* Ag on free-standing pristine 1L 1H-WSe₂ under +6% biaxial strain (tensile), adsorbed state, relaxed: r²SCAN+rVV10 QTAIM charge of Ag 0.46 e, nearest-neighbour Ag–Se distance 2.65 angstrom, nearest-neighbour Ag–W distance 3.20 angstrom